DFT results

Within DD-RSH-CAM, Ba at the Mg position (BaMg) in tetragonal F2Mg is found to have a distance from the Ba atom to its nearest neighbour, F (charge +1) of 2.39 Å, a displacement of the Ba atom from the lattice site (charge +1) of 0.35 Å, a distance from the Ba atom to its nearest neighbour, F (charge 0) of 2.38 Å and a displacement of the Ba atom from the lattice site (charge 0) of 0.17 Å.